Within r2SCAN shifted to the HSE06 gap, YSiO2N in Cmcm, #63 is found to have a long-wavelength index of refraction of 1.86, a high-frequency dielectric constant of 3.45, an optical constant n at 589 nm of 1.88, a long-wavelength Δn of 0.086, a birefringence at 589 nm of 0.092 and an Abbe number Vd of 48.